Simulation summary

Formula & Case & Theory & Remark & Result \\
\hline
interstitial O near the interface of monoclinic ZrO2(001) on amorphous SiO2 & 3.6 Å into the monoclinic ZrO2 from interface 1, bonded to 1 O + 3 Zr at charge +2, bonded to 3 Zr at charge -2 & HISS & one site in one model; a metastable level in HSE06; the defect moves or rebonds away from this site; its depth differs with its charge; the same calculation in HSE06 missed its lab check & defect level (+1/0) measured from the valence band edge of monoclinic ZrO$_{2}$ 1.47 eV; defect level (0/-1) measured from the valence band edge of monoclinic ZrO$_{2}$ 3.37 eV \\
reaction Ni(CH2CHCH2)(Cp)* → Ni(CH2CCH2)(Cp)* + H* on Ni-terminated δ-Ni2Si(100) (axes b < a < c) precovered with 5.7 CH3 per nm² & in-plane cell area 1.05 nm² & rev-vdW-DF2 & this method missed its lab check on clean surfaces' barriers; the layer rearranges into a higher form than its reference, and a lower one may exist; any barrier to entering the layer is left out & TS energy vs. gas-phase reactant 0.18 eV \\